Calculated properties

[r²SCAN] AlGaY2C (space group #123): number of electrons in occupied 4d states per Y atom = 2.0, normalized first moment of the occupied Y 4d projected density of states about EF = -2.59 eV, number of electrons in occupied 4s states per Ga atom = 1.2, normalized first moment of the occupied Ga 4s projected density of states about EF = -6.22 eV, number of electrons in occupied 4p states per Ga atom = 2.4, normalized first moment of the occupied Ga 4p projected density of states about EF = -1.67 eV
[r2SCAN+rVV10] C9H9ClN2O2 (space group P-1): number of electrons in occupied 2p states per C atom = 2.6, mean energy of the filled carbon 2p states measured from the valence band edge = -5.61 eV, number of electrons in occupied 1s states per H atom = 0.7, mean energy of the filled hydrogen 1s states measured from the valence band edge = -5.59 eV, number of electrons in occupied 2p states per O atom = 4.6, mean energy of the filled oxygen 2p states measured from the valence band edge = -3.53 eV
[r2SCAN+U+rVV10] Mg3VCl8 (space group R-3m): number of electrons in occupied 3d states per V atom = 3.6, mean energy of the filled vanadium 3d states measured from the valence band edge = -0.83 eV, number of electrons in occupied 3p states per Cl atom = 5.7, mean energy of the filled chlorine 3p states measured from the valence band edge = -3.70 eV
[r²SCAN] NiZrScSi2 (space group #12): number of electrons in occupied 3p states per Si atom = 3.1, normalized first moment of the occupied Si 3p projected density of states about EF = -3.25 eV